Crystal  Symmetry  System  Method  Minimum Ar–N interatomic distance in charge state +1 [Å]  Minimum Ar–Al interatomic distance in charge state 0 [Å]
ordered Sc0.125Al0.875N  Cm  Ar interstitial, chemically ordered alloy  DD-RSH-CAM  2.09  2.17